Mg2CdSe2S (Cmc2_1), As on the Se site (As_Se), 25% As substitution / DFT (LDA) / total spin magnetic moment of the cell 0.971 μB / largest on-site spin moment 0.658 μB
ZrVF6 (I4/mmm), W substituting for V, 1 in 4 / LDA+U / total spin magnetic moment of the cell 1 μB / largest on-site spin moment 2.651 μB
LiZnNbO4 (P4122), neutral Li-on-Nb antisite, 28-atom cell / DFT-PBE / total spin magnetic moment of the cell 4 μB / largest on-site spin moment 1.014 μB
ordered AlP0.2As0.8 (Cm), neutral As vacancy (V_As) (site 3 of 4), supercell size: 30 atoms / DFT-PBEsol (remark: doubtful: the moment doesn't fit the electron count, so bands are partly filled on this k-mesh) / total spin magnetic moment of the cell 0.831 μB / largest on-site spin moment 0.037 μB
ordered Ge0.3Si0.7 (Cm), Mg on the Si site (Mg_Si) (site 2 of 7), 1-in-21 replacement / DFT (LDA) / total spin magnetic moment of the cell 0.000 μB / largest on-site spin moment 0.000 μB
Cd5ZnSSe5 (P3m1), neutral Cd vacancy (V_Cd) (site 3 of 5), supercell size: 36 atoms / DFT (LDA) (remark: doubtful) / total spin magnetic moment of the cell 0.000 μB
Hg2Zn4Se5Te (P3m1), Tl on the Hg site (Tl_Hg) (next to 4 Se), 25% Tl substitution / PBEsol+U (remark: doubtful: the moment doesn't fit the electron count, so bands are partly filled on this k-mesh) / total spin magnetic moment of the cell 0.662 μB / largest on-site spin moment 0.138 μB
Ge2SiN4 (Pm), C on the N site (C_N) (site 3 of 8), 1-in-16 replacement / DFT-PBE / total spin magnetic moment of the cell 1 μB / largest on-site spin moment 0.243 μB
WCr2P3 (P-6m2), Fe on the Cr site (Fe_Cr), 1-in-8 replacement / DFT-PBEsol (remark: doubtful) / total spin magnetic moment of the cell 2.06 μB
ordered Sr0.5Ca0.5TiO3 (I-42m), La on the Sr site (La_Sr), 1-in-4 replacement / r2SCAN+D3(BJ) (remark: doubtful) / total spin magnetic moment of the cell 0.433 μB / largest on-site spin moment 0.040 μB
2H-WSe2 (P63/mmc), In substituting for W, 1 in 8 / DFT (LDA) (remark: doubtful) / total spin magnetic moment of the cell 0.030 μB / largest on-site spin moment 0.004 μB
LiGaSiO4 (C2/m), neutral Li vacancy, 28-atom cell / DFT-PBEsol / total spin magnetic moment of the cell 0.901 μB / largest on-site spin moment 0.122 μB
ordered Mg3Sb0.5As1.5 (Cm), neutral Mg vacancy (V_Mg) (site 6 of 6), supercell size: 30 atoms / DFT-HSE06 (remark: doubtful) / total spin magnetic moment of the cell 0.000 μB
LiC (Immm), Al on the C site (Al_C), biaxial ε_∥ = -1.5% on (100), doping level 1/16 / revPBE / total spin magnetic moment of the cell 0.995 μB / largest on-site spin moment 0.085 μB
ordered Cd0.75Zn0.25S0.25Se0.75 (R3m), neutral Cd vacancy (V_Cd), supercell size: 32 atoms / r2SCAN+D3(BJ)-ATM (remark: doubtful: the moment doesn't fit the electron count, so bands are partly filled on this k-mesh) / total spin magnetic moment of the cell 0.889 μB / largest on-site spin moment 0.175 μB
InGaO3 (Cm), neutral In vacancy (V_In) (6-fold site), supercell size: 30 atoms / DFT-PBEsol / total spin magnetic moment of the cell 3 μB / largest on-site spin moment 0.503 μB